[Cu(C6H5N3)2(H2O)4]2+ cation in aqueous media, octahedral, doublet, ligand bound by 2 ring N, protonated at ring N ×2; ligand, in any protonation state: benzotriazole by B3LYP-D4/C-PCM with no outer waters => d(Cu–N_ring) 2.005 Å, shortest Cu–O_w bond distance 2.053 Å, longest Cu–O(H2O) bond 2.375 Å